First-principles data

At the DFT (r2SCAN) level, WCrCoIr intermetallic (Pmmm, no. 47) shows a Fermi-level density of states g(EF) in the presence of SOC of 0.76 per eV per atom and a cohesive energy with SOC of 5.53 eV atom⁻¹. At the DFT (r2SCAN) level, Ba2ZnSn intermetallic (Fm-3m, no. 225) shows a Fermi-level density of states g(EF) in the presence of SOC of 0.03 per eV per atom. According to r2SCAN+rVV10, Ba2Sr5Bi3O2 (barium strontium bismuth oxide) (I4/mmm, no. 139) has a Fermi-level density of states g(EF) in the presence of SOC of 0.35 per eV per atom. At the DFT (r2SCAN) level, Mn2CuSn2 intermetallic (Pmma, no. 51) shows a Fermi-level density of states g(EF) in the presence of SOC of 0.41 per eV per atom. At the r2SCAN+rVV10 level, Bi2CuMnSe5 (bismuth copper manganese selenide) (Cmc2_1, no. 36) shows a Fermi-level density of states g(EF) in the presence of SOC of 0.35 per eV per atom. According to DFT (r2SCAN), TaVRh2 intermetallic (P4/mmm, no. 123) has a Fermi-level density of states g(EF) in the presence of SOC of 0.53 per eV per atom and a cohesive energy with SOC of 6.13 eV atom⁻¹. According to DFT (r2SCAN), PdAuZn4 intermetallic (C2/m, no. 12) has a Fermi-level density of states g(EF) in the presence of SOC of 0.26 per eV per atom. According to r2SCAN+rVV10, Fr2NaMnAs2 (Ibam) has a Fermi-level density of states g(EF) in the presence of SOC of 0.21 per eV per atom.